fourth transition state in the aqueous cleavage of the Si-O bond of Si(OH)3-OH by water (helped by HF), 3 further explicit waters, etchant at 1 mol/L, associative path; at this point: Si-O breaks and H transfer by B3LYP-D4/C-PCM -> Si-O distance (bond to the leaving group) 2.247 Å, magnitude of the imaginary frequency 154 cm-1